Computed values

Task: estimate the r²SCAN+rVV10 result for the (011) surface plane of orthorhombic CsSmSiS₄ [P2₁2₁2₁] (terminated by a half layer of S over a half layer of Sm, S, Si, a half layer of S and S, from the bulk band edges) (remark: 4f levels left out).
Answer: E_vac − E_VBM 6.03 eV

Task: estimate the HSE result for the (001) surface plane of orthorhombic calcium azide [Fddd] (terminated by a half layer of N over Ca, from the bulk band edges).
Answer: E_vac − E_VBM 8.18 eV

Q: What does r²SCAN+rVV10 give for the (010) surface plane of monoclinic AgCdInSe₃ [Cm] (terminated by AgCdInSe₃ over AgCdInSe₃, from the bulk band edges)?
A: The E_vac − E_VBM is 5.40 eV.

Task: estimate the r²SCAN+rVV10 result for the (100) surface plane of orthorhombic Ca₂ScGaTe₅ [Cmc2₁] (terminated by Ca₂ScGaTe₅ over Ca₂ScGaTe₅, from the bulk band edges).
Answer: E_vac − E_VBM 4.99 eV

Task: estimate the HSE result for the (101̄4) surface plane of rhombohedral Rb₃Cr(OH)₆ [R3̄c] (terminated by H over Rb₀.₅OH₂ (out of RbO₂H₂), Rb₀.₅O (out of RbO₂H₂), O and RbCr, from the bulk band edges).
Answer: E_vac − E_VBM 4.56 eV

Task: estimate the r²SCAN result for the (101) surface plane of tetragonal SnGe₂Si [I4̄2d] (terminated by Sn over Ge, from the bulk band edges).
Answer: E_vac − E_VBM 4.33 eV

Q: What does r²SCAN give for the (001) surface plane of orthorhombic Gd₂HfO₅ [Cmcm] (terminated by Gd over O, from the bulk band edges)?
A: The E_vac − E_VBM is 4.06 eV.

Q: What does HSE give for the (21̄1̄12) surface plane of rhombohedral SrMn(SeO₄)₂ [R3̄] (terminated by 2 O (out of SrMn(SeO4)2) over SrMnSe2O6 (out of SrMn(SeO4)2) and SrMn(SeO4)2, from the bulk band edges)?
A: The E_vac − E_VBM is 7.78 eV.